Simulation summary

formula	symmetry	system	method	remark	result
TaN	P-62m	Rh on N's site, rich limits set by the pure elements or spontaneous vacancies, ignoring other compounds	RPBE on r2SCAN geometries	not checked against measurements; may not be converged with the cell's size	dissolution energy of Rh from bulk Rh (Ta-rich) 4.62 eV; dissolution energy of Rh from bulk Rh (N-rich) 6.59 eV
TiN	Fm-3m	(100) cleavage with V replacing Ti atoms at the fracture plane, 2.79 V per nm² or 1 per 4 primitive cells of the plane, neutral cell, cut between atomic planes 2.12 Å apart, with Ti and N outermost on both sides, with V in the crystal before cleaving	DFT-r2SCAN	-	V Bader charge 1.57 e; closest V-N contact 2.123 Å; V site moment, m(V) 1.48 μB; elongation along the sheet normal 0.02 Å